{"compound": "breaking of the Si-O bond in a cluster model of SiO2, Si(OSiH3)F2-OSiH3, on reaction with F⁻ in the aqueous phase", "system": "1 extra explicit H2O, 1 M etchant, associative mechanism", "method": "ωB97M-V/SMD//B3LYP-D4", "remark": "this method missed its lab check; the change with temperature is unreliable; with so few waters the barrier may be far off", "Δ‡G at 80 °C (greatest increase from the reactants or any preceding local minimum) [kJ mol⁻¹]": 87.9, "log10(k_Eyring/s⁻¹) per bond at 80 °C with 1 mol/L etchant": -0.1}
{"compound": "WC", "space_group": "P-6m2", "system": "free-standing 1.86 nm diameter [2-1-10] nanowire, modeled as a periodic W38C38 cell of 76 atoms", "method": "RPBE on rescaled r²SCAN geometries", "remark": "this method missed its lab check on elements' work functions", "electron work function [eV]": 4.64}